DFT results

The reaction O-H* + AlMe2(OiPr) → O-AlMe(OiPr)* + CH4 (AlMe2(OiPr) = isopropoxodimethylaluminium) at a full inhibitor layer of bis(dimethylamino)dimethylsilane (bound by SiMe2(NMe2)2 + H* → SiC4H12N* + C2H7N; 2.1 per nm²) on amorphous SiO2 with 4.1 OH per nm² (1.45 nm² cell, gas at 10 Pa) was studied in transition-state theory on ωB97M-V//r²SCAN+rVV10 (remark: not checked against measurements; one patch of a glass that a learned potential made; the slab has a lower form; with estimated vibrations), where its log10 of the rate constant of the reaction from the adsorbed state in s⁻¹ (250 °C) equals 1.5.